First-principles data

HSE06 predicts that K2TeSe3 in #14 (remark: doubtful: it includes the strain energy of another functional's geometry) has an energy of formation of -0.8 eV per atom. r2SCAN+SOC gives Al3ZnAu4Sr2 in #115 a density of states within about 0.4 eV of the Fermi level of 0.465 states/eV per atom. r2SCAN+SOC gives Y substituting for Zr in HfZrCu2Sn4 in P4mm (1 in 4) (remark: doubtful: it includes the strain energy of another functional's geometry) a substitution energy of -0.5 eV. OFR2 predicts that Al2ZnSc2 in #127 has a density of states within about 0.4 eV of the Fermi level of 0.515 states/eV per atom. PBEsol gives a neutral vacant Y site (site 2 of 3) in Y5La3S8 in #166 (supercell size: 32 atoms, reference: pure elements) a defect formation energy of 1.7 eV. r2SCAN+rVV10 gives Al3Co4Ta(1 0 0) in #139 (10.2 Å thin film) a work function of 4.8 eV. r2SCAN predicts that a substitutional Hg impurity at the In site (11-fold site) in In5AuSc in #123 (1 in every 20 substituted) has a lattice constant a of 4.713 Å, a lattice constant c of 7.342 Å, a mean distance from the doped site to its 11 nearest neighbours of 3.144 Å and a change in volume per atom of -0.523 %. HSE06 gives BiSn2Ag(1 0 0) in #11 (7.9 Å thin film) (remark: doubtful: it includes the strain energy of another functional's geometry) a surface energy of 0.3 J/m². WC gives Ga2MoTi3 in #123 a density of states within about 0.2 eV of the Fermi level of 0.597 states/eV per atom. r2SCAN gives a neutral vacant Pt site (site 2 of 4) in Pt9TaHf2 in #123 (24 atoms/cell) a density of states within about 0.4 eV of the Fermi level of 0.564 states/eV per atom. r2SCAN-L gives SnNi in #194 (remark: doubtful: it includes the strain energy of another functional's geometry) an energy of formation of -0.2 eV per atom. When SnNi (phase not stated) is measured, the formation enthalpy is -62.7 kJ/mol (298 K). r2SCAN predicts that a substitutional Zn impurity at the Al site (8-fold site) in Al4CoRh3 in #123 (1 in every 16 substituted) has a density of states within about 0.4 eV of the Fermi level of 0.231 states/eV per atom, a spin polarisation near the Fermi level of 20.41 %, a net spin moment of the cell of 1.557 μB and a largest spin moment on one atom of 0.613 μB. TASK predicts that Hg3BeTe4(1 0 0) in #121 (6.3 Å thin film) has a computed band gap of 1.7 eV. PBEsol gives a neutral interstitial C atom in BiZr in #129 (32 atoms/cell) a density of states within about 0.4 eV of the Fermi level of 0.610 states/eV per atom. r2SCAN predicts that Cs2PoI6(1 1 1) in #225 (13.5 Å thin film) has a computed smallest direct gap of 1.989 eV. r2SCAN+rVV10 gives a neutral vacant O site (next to 3 Ga and 1 In) in SnGa2In2O8 in #12 (39 atoms/cell) a computed widest gap near the Fermi level of 1.361 eV and a computed gap between filled and empty levels of 1.361 eV.